Calculated properties

r2SCAN run on Cd5ZnS2Te4 in Pm finished: computed width of the largest electronic gap close to EF = 0.879 eV, computed gap between the highest occupied and lowest unoccupied levels = 0.879 eV
HSE06 run on orthorhombic YZn2Ge2(110) surface in Cmcm, 7.8 Å thin film finished: workfunction = 4.18 eV
MACE-MPA-0 (machine-learned potential) run on tetragonal Ru2Al3 in I4/mmm, Li on the Ru site, 1 in every 18 substituted finished: energy of substitution = 1.37 eV
r2SCAN+SOC run on HfRhCuZn in F-43m (remark: doubtful: it includes the strain energy of another functional's geometry) finished: ΔHf = -0.45 eV per atom
PBEsol run on monoclinic Sr2WO5 in C2 finished: average high-frequency dielectric constant = 3.454, orientationally averaged refractive index in the long-wavelength limit = 1.859
PBEsol run on orthorhombic In5GaSb6 in Pmm2, Cd on the In site (site 1 of 3), 1 in every 20 substituted finished: computed gap between the highest occupied and lowest unoccupied levels = 0.000 eV
r2SCAN+rVV10 run on trigonal V2CoNi2Si4(11-20) surface in P3m1, 7.5 Å thin film (remark: doubtful: it includes the strain energy of another functional's geometry) finished: E_surf = 1.96 J m⁻²
LDA run on Cu2HgSiS4 in Pmn21, As substituting for Hg, 1 in 4 finished: total spin magnetic moment of the cell = 1 μ_B, maximum spin magnetic moment on a single atom = 0.596 μ_B
r2SCAN+D3(BJ) run on triclinic In2Ga6AsSe7 in P1, pair arrangement: intermediate finished: a = 7.709 angstrom, lattice parameter b = 7.724 angstrom, lattice parameter c = 16.25 angstrom, d_min(As–As) = 5.010 angstrom
r2SCAN run on monoclinic Pd5Sn(100) surface in C2/m, 12.4 Å thin film finished: computed band gap = 0.00 eV
r2SCAN run on rhombohedral Sr2NiGe(11-20) surface in R3m, 4.2 Å thin film finished: E_surf = 0.70 J m⁻²
r2SCAN+rVV10 run on tetragonal In2GaP2Sb(100) surface in I-4m2, 4.2 Å thin film finished: CBM depth below vacuum = 3.95 eV
PBEsol run on hexagonal Mn2Ge in P63/mmc, As on the Mn site (11-fold site), 1 in every 24 substituted (remark: doubtful) finished: total spin magnetic moment of the cell = 46.69 μ_B
HSEsol+SOC run on stannite-type Cu2HgGeTe4(100) surface, 15.3 Å thin film finished: computed band gap = 0.22 eV
MACE-MPA-0 (machine-learned potential) run on Cu2SiSeTe2 in Cmc21, (010) surface, 10.5 Å film finished: E_surf = 0.10 J m⁻²
optB88-vdW run on SrMg2O3 in Immm (remark: doubtful: it includes the strain energy of another functional's geometry) finished: ΔHf = -3.07 eV per atom